First-principles data

diamond cubic Si (Fd$\bar{3}$m), Mn$_{\mathrm{i}}$, charge 0, spin 3/2, about C3v symmetry, nucleus: Si with 4 Si at 2.32 to 2.38 Å and 1 Mn at 2.48 Å, 2.48 Å from the atom with the most spin by DD-PBE0 on HSE06 geometries (remark: the isotropic part lacks core polarization) -> Fermi-contact hyperfine coupling a for silicon-29 5.70 MHz, anisotropic ²⁹Si hyperfine constant b (A∥ = a + 2b) 1.41 MHz
4H-SiC, C$_{\mathrm{Si}}$–V$_{\mathrm{Si}}$ complex, 4H polytype, charge -1, spin 3/2, on the hexagonal site of Si and the quasi-cubic site of Si, about Cs symmetry, nucleus: Si with 4 C at 1.84 to 1.93 Å, 3.52 Å from the atom with the most spin, mean of 2 alike by PBEsol on HSE06 geometries (remark: the isotropic part lacks core polarization) -> Fermi-contact hyperfine coupling a for silicon-29 6.46 MHz, anisotropic ²⁹Si hyperfine constant b (A∥ = a + 2b) -0.33 MHz
beta-Si3N4 (P63/m), B on Si's site next to C on Si's site, charge 0, spin 1/2, about C1 symmetry, nucleus: Si with 4 N at 1.72 to 1.73 Å, 1.72 Å from the atom with the most spin, the lower in isotropic coupling's size of 2 such by PBEsol on HSE06 geometries (remark: the isotropic part lacks core polarization) -> Fermi-contact hyperfine coupling a for silicon-29 23.6 MHz, anisotropic ²⁹Si hyperfine constant b (A∥ = a + 2b) 0.75 MHz